Calculated properties

With PBE, we obtain for ScNiAlSi [Cmc21] a shear modulus of 76 GPa and a Young's modulus E of 189 GPa.